Simulation summary

Sc<sub>2</sub>MoMn(110) (space group P4mm, no. 99), 4.3 Å thick; DFT (PBEsol); electronic density of states near the Fermi level (within about 0.2 eV): 1.583 states/eV per atom
AuInTe2, neutral Au vacancy in a sheet, 32-atom cell; DFT (r2SCAN); total magnetic moment per cell: 1 μB; maximum site-projected spin moment: 0.301 μB
InAlPSb(11-20) (space group P3m1, no. 156), 8.5 Å thick; PBEsol+D3(BJ); calculated band gap E<sub>g</sub>: 1.15 eV
MgMnSe<sub>2</sub>O<sub>8</sub> (space group I-4m2, no. 119); hybrid DFT (HSE06); calculated largest gap near E<sub>F</sub>: 3.442 eV; calculated HOMO-LUMO gap: 3.442 eV; maximum site-projected spin moment: 4.623 μB
Zn5STe4 (space group Cm); WC; calculated largest gap near E<sub>F</sub>: 1.042 eV; calculated HOMO-LUMO gap: 1.042 eV
calcite-type TiBO3 (space group R-3c), Mn substituting for Ti, 1 in 8; DFT (PBEsol); electronic density of states near the Fermi level (within about 0.4 eV): 0.440 states/eV per atom; spin polarisation in the vicinity of the Fermi level: 94.49 %; total magnetic moment per cell: 11 μB; maximum site-projected spin moment: 4.201 μB
TiAg<sub>2</sub>(10-11) (space group P6/mmm, no. 191), 8.9 Å thick; PET-OMAD-S (machine-learned potential); surface formation energy: 1.47 J m-2
15R-SiC (space group R3m), V substituting for Si (site 5 of 5), 1 in 35; DFT (PBEsol); total magnetic moment per cell: 1 μB; maximum site-projected spin moment: 0.741 μB